Computed values

Sn on the Ni site at the (110) twin boundary in MnP-type NiSi, Γ = 1/0.68 atoms/nm² / r2SCAN (remark: not checked against measurements; the fracture surfaces are metastable) / Rice-Wang change in work of separation per solute atom, solute at its most stable site on either fracture surface (negative if embrittling): -3.86 eV / ΔW_sep (solute at its lowest-energy fracture-surface site): -0.91 J/m^2 / free-surface segregation energy ΔE_seg^FS in NiSi, relative to the solute on a substitutional bulk site, for the most stable site on either fracture surface (negative = segregation favored): -4.65 eV
bare anatase TiO2(101), ordered monolayer of the sulfonic acid C12H26O3S (R-SO3H → RSO3* + H*, R = dodecyl, H* on a surface anion) / optB88-vdW on rev-vdW-DF2 geometries (remark: this kind of calculation missed its lab check) / surface density that minimises the energy per adsorbed molecule (2.58, 3.45 and 5.17 compared): 2.58 molecules/nm²
H interstitial in amorphous In-Ga-O (In:Ga = 2:1), N = 180 atoms, sample 8 / HSE06 (remark: a learned potential made the glass; not checked against measurements; the RPA puts such levels lower in energy) / level depth E_C − ε(+1/-1) with each charge at its own most stable site (charge -1 limited to the hydride form): -1.27 eV / trap depth below E_C of the (+1/-1) level, with the energetically preferred site taken for each charge: -0.89 eV
H⁺ fragment ion production via e⁻ + SiH₂F → SiHF + H⁺ + 2e⁻ in the gas phase / CCSD(T)//ωB97X-D3(BJ) (remark: not checked against measurements) / thermodynamic threshold (T = 0 K): 16.05 eV
amorphous InGaZnO4, O atom (bonded to 2 Ga and 1 Zn; 3.14 Å from the defect) at interstitial H (charge -1; as a hydroxyl; nearest metals Zn at 2.3 Å, In at 2.4 Å, Zn at 2.4 Å, Zn at 2.5 Å and Zn at 2.8 Å) / r2SCAN (remark: such values missed their lab check; a learned potential made the glass; it may ionize in a larger cell; metals trap two of the electrons, and in HSE06 such forms are almost never as stable as charge +1; includes a lasting rearrangement of the glass) / electric quadrupole coupling constant C_Q of the O-17 nucleus: 4.14 MHz / quadrupole asymmetry parameter η: 0.35
silyl-transfer reaction RhCl₃ + SiH₄ → Rh(SiH₃)Cl₂ + HCl in the gas phase / CCSD(T)//ωB97X-D3(BJ) (remark: not checked against measurements; a ground state's spin is unsure; a large T1 diagnostic) / 298 K reaction enthalpy: -94.0 kJ mol⁻¹
W native oxide, modeled as a-WO₃ with 4.1 OH/nm², reaction O-H* + MoCl5 → O-MoCl4* + HCl, 1.46 nm² slab cell, gas phase at 10 Pa / transition-state theory on rev-vdW-DF2//r2SCAN+rVV10 (remark: this method missed its lab check on sticking probabilities; a lower path may exist; one patch of a glass that a learned potential made) / Arrhenius activation energy for reaction from the adsorbed state (250 °C): 1.06 eV / log10 of the forward rate constant from the adsorbed state (s⁻¹) at 250 °C: 3.6 / log10 k_r (reverse reaction, k_r in s⁻¹) at 250 °C: 12.1 / decadic logarithm of the reaction probability per incident molecule at 250 °C: -4.2
amorphous Ga-Zn mixed oxide with a molar Ga-to-Zn ratio of 2:1, Zn atom (bonded to 6 O at 2.05 to 2.33 Å), no defects, quench #1 / r2SCAN with semicore states (remark: such values missed their lab check; a learned potential made the glass) / zinc-67 quadrupolar coupling C_Q: -18.5 MHz
(100)-oriented silicon (2×1 surface, 1 NH₂ + 1 H on each dimer, all NH₂ on one side of the dimer row), etch step (*Si)2(*SiH)Si(NH2) + HF(g) → (*Si)2(*SiH)SiF + NH3(g) (HF replacing NH2), 1.18 nm² supercell / HSE06-D3(BJ)//r2SCAN+rVV10 (remark: r2SCAN+rVV10 missed its lab check on barriers) / activation energy from the adsorbed state: 0.48 eV / energy of the transition state with respect to the infinitely separated reactants: -0.26 eV / reverse barrier height measured from the adsorbed product state: 0.82 eV
Zn/Hf co-substituted wurtzite GaN with cation-site fractions of 8.33% Zn and 8.33% Hf, (0001) layer biaxially strained by 0%, one quasi-random Ga₄₀Zn₄Hf₄N₄₈ structure, one polar domain / PBEsol (remark: the same calculation in r2SCAN+rVV10 missed its lab check) / d33,f along the film normal: 3.63 pm/V
gaseous PhCN, name: benzonitrile / ωB97M-V//ωB97X-D3(BJ) / vertical ionization energy: 9.74 eV / AIE: 9.55 eV / AEA: 0.09 eV
the gas-phase ion-pair formation e⁻ + YCl2(SH) → YCl(SH)⁺ + Cl⁻ + e⁻ / PBE0-D3(BJ)//ωB97X-D3(BJ) (remark: not checked against measurements) / thermodynamic threshold (T = 0 K): 8.11 eV
organosilicate glass (SiCOH) with one methyl group to three Si (modelled as Si30C10O55H30), one He atom, at one cell's bottleneck, in a ring of 11 Si and 11 O atoms, centred 1.78 Å from the nearest atom of the undisturbed glass, closest contact He to H 2.09 Å / PBE0-D3(BJ) on r2SCAN+rVV10 geometries (remark: not checked against measurements; the glass is a bond-switching model) / activation energy for permeation, from the gas phase to the top of the easiest path through the glass: 0.20 eV / diffusion energy barrier ΔE_diff (top of the easiest pathway through the glass, with the lowest-energy site as zero): 0.24 eV
amorphous SiO2 with 4.1 OH per nm², carrying the product of O-H* + Mo(C6H6)2 → O-Mo(C6H6)(C6H6·H)*, reaction Mo(C6H6)(C6H6·H)* + H2 → MoH(C6H6)(C6H6·H)* + H* (with that H on an atom that held the fragment, and then MoC12H14 leaves to the gas), 1.45 nm² slab cell, gas phase at 10 Pa / transition-state theory on rev-vdW-DF2//r2SCAN+rVV10 (remark: not checked against measurements; a lower path may exist; an upper limit; one patch of a glass that a learned potential made; the precursor's own reaction is doubtful; the slab has a lower form; with estimated vibrations) / log₁₀ of the net reaction rate per surface site (s⁻¹) at 150 °C, side reactions ignored: -5.2 / log₁₀ of the net reaction rate per surface site (s⁻¹) at 250 °C, side reactions ignored: -3.1 / log₁₀ of the net reaction rate per surface site (s⁻¹) at 350 °C, side reactions ignored: -2.0 / log₁₀ of the net reaction rate per surface site (s⁻¹) at 450 °C, side reactions ignored: -1.2
B₂H₆* on hexagonal La₂O₃(0001) hydroxylated to 10.0 OH per nm², associative (non-dissociative) adsorption at 0.83 nm⁻² / r2SCAN+rVV10 (remark: not checked against measurements; one of several forms of this termination; the surface is metastable, as it has a lower form; at best metastable, as a reacted form is lower in r2SCAN+rVV10) / E_ad (negative values indicate attraction to the surface): -0.39 eV
BN (F-43m), slip by 1/6[11-2] on (111), glide set, n-type, free carriers 2×10²⁰ /cm³ / r2SCAN / magnitude of the slip vector: 1.474 angstrom
amorphous Si2N2O with 1.7 NH2, 3.4 OH and 3.4 NH per nm², reaction O-H* + BCl3 → O-BCl2* + HCl, 1.18 nm² cell / r2SCAN+rVV10 (remark: not checked against measurements; its edge-sharing tetrahedra may be unusually reactive; one patch of a glass that a learned potential made; the slab has a lower form) / ΔE_r for non-interacting reactants going to non-interacting products: -0.81 eV
F adsorbed on clean Ir(111), coverage 7.9 nm⁻², reaction 1/2 F2(g) → F(surface), surface unit cell of 0.76 nm² / r2SCAN+rVV10 (remark: this method missed its lab check) / ΔE_r averaged over coverage from 0 to this value: -2.63 eV / ΔE_r averaged over the coverage interval starting at 5.2 nm⁻² and ending at this coverage: -2.59 eV
amorphous Si3N4 with 4.3 NH2 and 4.3 NH per nm², tetrakis(dimethylamido)hafnium adsorbed on a full inhibitor layer of butylamine (bound by BuNH2 → C4H11N*; 1.7 per nm²), 1.16 nm² cell, gas at 10 Pa / transition-state theory on optB88-vdW//r2SCAN+rVV10 (remark: not checked against measurements; one patch of a glass that a learned potential made; the reference layer relaxed to a lower form; the slab has a lower form; with estimated vibrations) / base-10 logarithm of the equilibrium fractional coverage of the intact adsorbate at 250 °C, without reactions: -6.9
reaction Ti(CH3)* → Ti* + CH3* on Al-terminated γ-TiAl(110) / rev-vdW-DF2 (remark: this method puts whole depositions too far uphill) / reaction energy E_rxn, non-interacting separate adsorbates: 0.71 eV
rutile-phase TiO₂ containing 2 Al in place of Ti and 1 vacant O site per 8 formula units, film orientation: (001), biaxial strain: +2%, space group: Cm, configuration: lowest in energy found / LDA (remark: not checked against measurements) / E(strained) − E(stress-free): 23.2 meV per formula unit / average biaxial stress (+ tensile, − compressive): 5.9 GPa
bare monoclinic-phase HfO₂ (001) substrate, surface Hf atom (bonded to 6 O, and to O of the adsorbate; 1.1 Å below the adsorbate-free surface's top heavy atom) beside reacted acetylacetone (enol) (split into C5H7O2 (on Hf) and H (on O)), 0.95 nm⁻² coverage / HSE06 ΔSCF on r2SCAN+rVV10 geometries (remark: its lab check passed, but had no case like this; the surface is metastable, as it has a lower form; its calibration, in a metal, may not carry over; other products may be lower; less sure for a transition metal in a compound) / Hf 4f7/2 XPS binding energy referred to the vacuum level of the surface before adsorption and calibrated to a single measured peak: 22.06 eV
the gas-phase reaction Ge(iPr)Cl3 → GeHCl3 + propene / r2SCAN-D4//PBE0-D3(BJ) (remark: not checked against measurements) / ΔH_298K for the reaction: 137.7 kJ mol⁻¹
diamond (C), substitutional Co, defect charge +1, concentration 1e20 cm⁻³, carrier-phonon scattering not included / PBEsol (partly with r2SCAN force constants) + T-matrix and Boltzmann transport (remark: the same calculation in r2SCAN missed its lab check on dopants that give free carriers; from a small supercell, whose images affect the defect strongly) / decrease in the lattice contribution to the thermal conductivity at 300 K: 73 % / Δ(1/κ) at 300 K: 1.2 m K/kW
gaseous HfOF, name: fluorooxohafnium / r2SCAN-D4//ωB97X-D3(BJ) (remark: not checked against measurements) / vertical ionization energy: 7.97 eV / AIE: 7.84 eV / vertical electron affinity EA_v: 1.58 eV / AEA: 1.58 eV / anion VDE: 1.69 eV
reaction of [Ga(H₂O)₆]³⁺ with C₃H₄N₂ in water to yield [Ga(C₃H₄N₂)(H₂O)₅]³⁺ and H₂O, ligand, in any protonation state: pyrazole / r2SCAN-D4/SMD//B3LYP-D4 with 12 explicit outer waters (remark: the same calculation in ωB97M-V/SMD missed its lab check; the method's mean absolute error on like measurements is 1.9 log units) / log10 of the stability constant at 25 °C: 1.8
aqueous conversion of [Ru(C3H2O4)(H2O)4]⁺ (octahedral, doublet, ligand bound by 2 carboxyl O) to [Ru(C3H3O4)(OH)(H2O)4]⁺ (octahedral, doublet, ligand bound by 1 carboxyl O, protonated at carboxyl O), balanced by liquid water; ligand, in any protonation state: malonate / ωB97M-V/SMD//B3LYP-D4 with no outer waters (remark: not checked against measurements) / ΔG° at 25 °C: 10.4 kJ mol⁻¹
one oxygen atom introduced into the amorphous Ru₃₇Ta₃₇N₂₆ structure, in one cell, at the highest saddle of the easiest endless path, with nearby atoms Ta 2.02, Ru 2.03, Ru 2.05, Ta 2.16, Ta 2.53 Å away, without zero-point energy / r2SCAN (remark: not checked against measurements; for H in metallic glasses such barriers are mostly above the measured ones; a learned potential made the glass) / activation energy for permeation per atom relative to triplet O₂ gas: -0.98 eV / activation energy of the diffusion coefficient: 2.53 eV
La₂Te₅ (Cmcm), r2SCAN-optimized geometry with lattice parameters a < c < b / HSE06 + Boltzmann transport with a constant relaxation time (remark: the same calculation in r2SCAN missed its lab check on Hall coefficients for a constant mean free path; without dispersion, so weakly bound layers or chains may lie too far apart; the mean Hall coefficient's sign depends on the scattering that is assumed; may not be converged; so anisotropic that a polycrystal's value can lie far from the mean; numerically unsure, as it hardly conducts in one direction) / low-field ordinary Hall constant at 295 K for a field applied along the a direction (positive if hole-like): -25.8 ×10⁻¹⁰ m³/C / ordinary low-field Hall coefficient R_H for B ∥ b at 295 K (negative for electrons): 0.927 ×10⁻¹⁰ m³/C / ordinary Hall resistivity per unit field ρ_H/B at 295 K for weak B along c (negative for electron-like conduction): 3.47 ×10⁻¹⁰ m³/C / orientationally averaged weak-field ordinary Hall coefficient at 295 K: -7.14 ×10⁻¹⁰ m³/C
the gas-phase reaction MoO2Br2 + B(OH)(OSiH3)2 → MoO2(OB(OSiH3)2)Br + HBr, second reactant: a molecular model of boron's hydroxyl; surface modeled: silica / ωB97X-D3(BJ) / internuclear separation of the reacting Mo–Br bond in the first reactant: 2.38 angstrom / MBO of the reacting Mo–Br bond in reactant 1: 1.03 / atomic charge of Mo in the first reactant from Hirshfeld population analysis: 0.83 e / bond distance d(H–O) (reactant 2, reacting bond): 0.96 angstrom / Mayer bond index for the H-O bond that reacts in the second reactant: 0.91
face-centered cubic Rh, H hopping between interstitial positions, path: the lowest for long-range travel / PBEsol / migration energy barrier: 0.48 eV
homogeneous gas reaction in which IrCl₃ and Si₂H₆ swap ligands to yield IrHCl₂ and SiH₃SiH₂Cl / ωB97M-V//ωB97X-D3(BJ) / Eckart κ(T) for the highest transition state at T = 100 °C: 1 / Eckart κ(T) for the highest transition state at T = 200 °C: 1 / Eckart κ(T) for the highest transition state at T = 300 °C: 1 / Eckart κ(T) for the highest transition state at T = 400 °C: 1